Calculations on La2FeIr4Ga3 in P-4m2 with mBEEF (remark: not the ground state; doubtful: it includes the strain energy of another functional's geometry) yield a heat of formation of -0.68 eV per atom.